DFT results

Br adatom on clean W(110), 0.88/nm² coverage; rev-vdW-DF2; shortest bond length between an Br atom of the adsorbate and an W atom of the surface 2.64 Å